First-principles data

[r2SCAN+rVV10] trigonal Y6As5S (P3112): heat of formation = -1.95 eV atom⁻¹
[r2SCAN+U] monoclinic Li3MnAl3O7 (P21): magnetic moment = 0.00 μ_B/atom
[r²SCAN] Fe11Co5 (Pm-3m): heat of formation = -0.15 eV atom⁻¹
[r²SCAN] cubic CoN2 (Pa-3): magnetic moment = 0.00 μ_B/atom